Calculated properties

crystal  symmetry  case  measured  method  remark  theoretical electronic band gap [eV]
Br2Mn  -  ultrathin sheet  -  revPBE  not the ground state  1.5
YTaO4  I-4m2  -  YTaO4 (phase not stated): optical gap = 5.0 eV (luminescence excitation spectrum)  GW (G0W0 from PBEsol)  -  4.1